Calculated properties

crystal	space group	case	functional	volume [Å3/atom]
As2 B3 P1	Imm2, No. 44	+0.8% equibiaxial strain in (100)	PET-MAD-S 1.6 (machine-learned potential)	13.1